## Zn6Cu2Pd [No. 189]
r2SCAN results
computed band-gap energy: 0.0 eV

## Pd6Sr3As4P2 [No. 71]
r2SCAN results
computed band-gap energy: 0.0 eV

## ZnLu2Se4 [No. 227]
HSE06 results
computed band-gap energy: 1.1 eV

## ScYLa2Te4 [No. 10]
HSE06 results
computed band-gap energy: 0.0 eV

## Ga4ZnCu3La2 [No. 115]
r2SCAN results
computed band-gap energy: 0.0 eV

## CdMgPbO4 [No. 74]
HSE06 results
computed band-gap energy: 2.0 eV

## MnAl2Te4 [P-42m]
HSE06 results
computed band-gap energy: 1.9 eV

## Cu6GeNbS8 [P63mc]
r2SCAN results
computed band-gap energy: 0.0 eV

## RaVSi2O7 [I4/mmm]
HSE06 results
computed band-gap energy: 4.2 eV

## RbV5Se8 [C2/m]
HSE06 results
computed band-gap energy: 0.0 eV

## BaCeAs2O8 [No. 147]
HSE06 results
computed band-gap energy: 3.4 eV

## ZrSc3O6 [No. 11]
HSE06 results
computed band-gap energy: 0.0 eV